DFT results

compound & space group & case & functional & result \\
\hline
IrSF & R-3 & - & r²SCAN+rVV10 & atomic volume 15.9 A^3/atom \\
ZnNi2ZrO5 & P21/c & - & r²SCAN+U & calculated Eg^dir 3.05 eV \\
SrY₂BiSe₆ & Pc & - & r²SCAN & atomic volume 28.2 A^3/atom \\
ScHg₂Sn & P4/mmm & (110) slab & r²SCAN+rVV10 & work function φ 4.20 eV \\